DFT-PBEsol gives Cu3YP [#107] a V/N of 14.8 Å^3/atom. DFT-r2SCAN gives PtTeSe [P3m1] a V/N of 23.7 Å^3/atom.